| Formula | Space group | System | Theory | Result |
|---|---|---|---|---|
| rhombohedral La2Ir3Ga | R-3m | - | r2SCAN meta-GGA | lattice constant a 5.707 Å; lattice constant c 12.22 Å |
| 1T-platinum ditelluride | - | Sn_Te defect, x_Sn = 2.78% | r2SCAN meta-GGA | lattice constant a 4.052 Å; lattice constant c 5.458 Å; mean distance from the doped site to its 3 nearest neighbours 2.732 Å; change in volume per atom -0.706 % |